Calculated properties

r2SCAN run on MgHfO₃ (magnesium hafnate) in R3c finished: electron density of states mass = 8.4 m_e, effective density of conduction states at 300 K = 6.1e+20 per cm³, distance to the next conduction band = 0.00 eV, hole mass = 3.3 m_e, hole density of states mass = 7.6 m_e, effective density of valence states at 300 K = 5.3e+20 per cm³
r2SCAN+U+rVV10 run on Cs3AgCo2Br8 in P-3m1 finished: electron effective mass = 5.80 electron masses
r2SCAN run on LuBiO₄ in P2₁/c finished: quadrupole coupling size (Bi) = 136 MHz, highest NQR line (Bi) = 22.4 MHz
r2SCAN run on YSc₄Rh₂ in P2₁/m finished: nearest neighbours (Sc–Rh) = 2.61 Å, nearest neighbours (Y–Rh) = 2.79 Å